First-principles data

| crystal | space group | functional | result |
|---|---|---|---|
| Fe1 Mo4 Ta5 | P4/mmm | r2SCAN | Fe-projected spin moment magnitude from a calculation with spin-orbit coupling 1.81 μB |
| Ce1 O20 Pa9 | P-1 | r2SCAN | Ce-projected spin moment magnitude from a calculation with spin-orbit coupling 0.87 μB; net spin moment with SOC 3.09 μB per formula unit |
| Mn1 Np1 O6 Pa1 | P21/c | r2SCAN+U | Mn-projected spin moment magnitude from a calculation with spin-orbit coupling 3.98 μB; Np-projected spin moment magnitude from a calculation with spin-orbit coupling 1.69 μB |
| FeCoIr | I4mm | r2SCAN | Fe-projected spin moment magnitude from a calculation with spin-orbit coupling 3.14 μB; Co-projected spin moment magnitude from a calculation with spin-orbit coupling 2.10 μB; Ir-projected spin moment magnitude from a calculation with spin-orbit coupling 0.79 μB; net spin moment with SOC 5.86 μB per formula unit |
| Cs2AgPuI6 | C2/m | r2SCAN+U | Pu-projected spin moment magnitude from a calculation with spin-orbit coupling 4.75 μB |
| Li3 Mn1 S8 U3 | R-3m | r2SCAN | Mn-projected spin moment magnitude from a calculation with spin-orbit coupling 4.37 μB; U-projected spin moment magnitude from a calculation with spin-orbit coupling 2.02 μB; net spin moment with SOC 11.66 μB per formula unit |
| Fe2 Pt9 Ru1 | P4/mmm | r2SCAN | Fe-projected spin moment magnitude from a calculation with spin-orbit coupling 3.57 μB; Ru-projected spin moment magnitude from a calculation with spin-orbit coupling 1.86 μB |
| Co3 Ga1 Ta2 | P63/mmc | r2SCAN | Ta-projected spin moment magnitude from a calculation with spin-orbit coupling 0.35 μB; Co-projected spin moment magnitude from a calculation with spin-orbit coupling 1.89 μB; net spin moment with SOC 6.35 μB per formula unit |
| SrIn2NpF8 | Pmmm | r2SCAN+U | Np-projected spin moment magnitude from a calculation with spin-orbit coupling 2.51 μB; net spin moment with SOC 2.88 μB per formula unit |
| Ag1 Bi1 O5 V1 | P-1 | r2SCAN | Ag-projected spin moment magnitude from a calculation with spin-orbit coupling 0.41 μB |
| Ba2 In1 O6 Re1 | Fm-3m | r2SCAN | Re-projected spin moment magnitude from a calculation with spin-orbit coupling 0.91 μB; net spin moment with SOC 1.94 μB per formula unit |
| Ta3Te4S2 | P3m1 | r2SCAN+rVV10 | Ta-projected spin moment magnitude from a calculation with spin-orbit coupling 0.23 μB; net spin moment with SOC 1.29 μB per formula unit |
| F6 Ni1 Tc1 Tl1 | Imma | r2SCAN+U | Ni-projected spin moment magnitude from a calculation with spin-orbit coupling 1.73 μB; Tc-projected spin moment magnitude from a calculation with spin-orbit coupling 1.23 μB |
| Br8 Ca1 Co2 Tl1 | P-1 | r2SCAN+U+rVV10 | Co-projected spin moment magnitude from a calculation with spin-orbit coupling 2.62 μB |
| Cl8 Co1 Tl6 | R-3m | r2SCAN+U+rVV10 | Co-projected spin moment magnitude from a calculation with spin-orbit coupling 2.70 μB; net spin moment with SOC 3.00 μB per formula unit |
| Li4 Np3 Se8 Y1 | R-3m | r2SCAN | Np-projected spin moment magnitude from a calculation with spin-orbit coupling 3.59 μB; net spin moment with SOC 11.64 μB per formula unit |
| Na1 Np1 O6 Ta1 | P-31c | r2SCAN | Np-projected spin moment magnitude from a calculation with spin-orbit coupling 0.93 μB; net spin moment with SOC 0.93 μB per formula unit |
| Ag1 Cl2 Fe2 I6 | P-3 | r2SCAN+U+rVV10 | Fe-projected spin moment magnitude from a calculation with spin-orbit coupling 3.66 μB; Cl-projected spin moment magnitude from a calculation with spin-orbit coupling 0.17 μB; net spin moment with SOC 9.03 μB per formula unit |
| Mn1 U6 | I4/mcm | r2SCAN | Mn-projected spin moment magnitude from a calculation with spin-orbit coupling 1.60 μB; net spin moment with SOC 1.45 μB per formula unit |
| Mn1 Na2 Np1 S4 | P2/m | r2SCAN | Mn-projected spin moment magnitude from a calculation with spin-orbit coupling 4.39 μB; Np-projected spin moment magnitude from a calculation with spin-orbit coupling 2.76 μB |
| K4 O12 Pb1 Pu3 | R-3 | r2SCAN+U | Pu-projected spin moment magnitude from a calculation with spin-orbit coupling 1.78 μB |
| Br6 Na1 Rb1 U1 | P-31c | r2SCAN+U | U-projected spin moment magnitude from a calculation with spin-orbit coupling 1.85 μB; net spin moment with SOC 1.90 μB per formula unit |
| TlAg2SrCl8 | P2/m | r2SCAN+rVV10 | Ag-projected spin moment magnitude from a calculation with spin-orbit coupling 0.19 μB |
| Ca1 Fe1 O5 Ta1 | C2/c | r2SCAN+U | Fe-projected spin moment magnitude from a calculation with spin-orbit coupling 3.75 μB |
| Ir1 Mn1 Mo1 Si1 | F-43m | r2SCAN | Mo-projected spin moment magnitude from a calculation with spin-orbit coupling 0.80 μB; Mn-projected spin moment magnitude from a calculation with spin-orbit coupling 3.03 μB; net spin moment with SOC 2.08 μB per formula unit |
| LiNpSb2O8 | Cmmm | r2SCAN+U | Np-projected spin moment magnitude from a calculation with spin-orbit coupling 1.69 μB |
| Ag1 Mn2 Te4 | Fd-3m | r2SCAN+rVV10 | Mn-projected spin moment magnitude from a calculation with spin-orbit coupling 3.93 μB; Te-projected spin moment magnitude from a calculation with spin-orbit coupling 0.16 μB; net spin moment with SOC 7.16 μB per formula unit |
| Cl4 Na1 U1 | C2/m | r2SCAN+rVV10 | U-projected spin moment magnitude from a calculation with spin-orbit coupling 2.57 μB; net spin moment with SOC 2.90 μB per formula unit |
| Ir3 La2 Mn1 | R-3m | r2SCAN | Mn-projected spin moment magnitude from a calculation with spin-orbit coupling 3.58 μB |
| Au31 Mn9 | P4/m | r2SCAN | Mn-projected spin moment magnitude from a calculation with spin-orbit coupling 4.31 μB |
| Br6 Hg1 K1 Ru1 | P312 | r2SCAN+rVV10 | Ru-projected spin moment magnitude from a calculation with spin-orbit coupling 0.73 μB |
| Al1 Fe2 Hf2 Ir2 Zn1 | P-4m2 | r2SCAN | Fe-projected spin moment magnitude from a calculation with spin-orbit coupling 2.35 μB |